We ran DFT-PBEsol on Hf5Mn4Ru (P4/mmm) and found that its C13 is 108.1 GPa, its C33 is 315.3 GPa, its C44 is 58.08 GPa, its highest spin moment of any atom is 0.920 μB, its Poisson's ratio (Hill) is 0.314 and its longitudinal wave speed c_L in a polycrystal is 4.612 km/s. When AgAl3Ni (R3m) is calculated with DFT-PBEsol, the electronic DOS in a window of about ±0.4 eV centered on the Fermi energy is 0.501 states/eV per atom. When Cs3CuF6 (P-1) is calculated with PBE0 (remark: doubtful), the calculated max. energy gap near E_F is 4.503 eV. When a sheet of Sb6S4Te5 (C2/m) (2 layers) is calculated with rev-vdW-DF2, the valence band maximum below the vacuum level is 5.41 eV. We ran DFT (r2SCAN) on a neutral N interstitial in Pd5CuSn2 (Pbam) (32-atom cell) and found that its electronic DOS in a window of about ±0.4 eV centered on the Fermi energy is 0.342 states/eV per atom. We ran r²SCAN+rVV10 on a neutral Sr vacancy in Rb2SrCaAs2 (P-4m2) (24-atom cell, from the pure elements) and found that its defect formation energy is 4.39 eV. We ran hybrid DFT (HSE06) on a Zr_Al center in rhombohedral AlBiO3 (R3c) (site fraction 1/8) and found that its calculated max. energy gap near E_F is 3.787 eV and its calculated energy gap between occupied and unoccupied states is 0.000 eV. When Sc3Rh (Pnma) is calculated with hybrid DFT (HSE06) (remark: doubtful: it includes the strain energy of another functional's geometry), the ΔH_f is -0.67 eV/atom.